Computed values

Crystal  Symmetry  Case  Theory  Remark  Formation energy per atom [eV per atom]  measured
LaOS  Cmce  -  DFT (r2SCAN)  -  -2.90  -
FeO  C2/c, no. 15  -  r2SCAN+U  -  -1.43  FeO (wustite, Fm-3m): formation enthalpy = -63.7 kcal/mol (298 K)
Sr$_2$P  P$\bar{3}$m1, no. 164  -  r2SCAN+rVV10  -  -1.00  -
(Ag$_{0.2335}$Cu$_{0.7665}$)$_2$ZnSnS$_4$  I$\bar{4}$2m, no. 121  random mixed crystal  DFT (r2SCAN)  -  -0.54  -
Cu$_2$Zn$_{0.75}$Mg$_{0.25}$SiS$_4$  Pmn2$_1$, no. 31  random mixed crystal  DFT (r2SCAN)  -  -0.72  -
B$_{0.967}$In$_{0.033}$P  P6$_3$mc, no. 186  random mixed crystal  DFT (r2SCAN)  -  -0.40  -
In$_4$GeS$_4$  Pa$\bar{3}$, no. 205  -  DFT (r2SCAN)  -  -0.64  -
SrRuAsO$_6$  P$\bar{3}$1m, no. 162  random mixed crystal  DFT (r2SCAN)  -  -1.79  -
InAlP (In content 24.6%)  F$\bar{4}$3m, no. 216  random mixed crystal  r2SCAN+rVV10  -  -0.63  -
TcP$_3$  Pnma, no. 62  -  DFT (r2SCAN)  -  -0.53  -
SrHf$_{0.875}$Sn$_{0.125}$O$_3$  I4/mcm, no. 140  random mixed crystal  DFT (r2SCAN)  The cell didn't keep the structure that is given, since the atoms of one kind of site moved 0.33 Å together, so its values are those of a distorted form  -3.50  -
CdZnSe (Cd content 88.6%)  F$\bar{4}$3m, no. 216  random mixed crystal  r2SCAN+rVV10  -  -0.73  -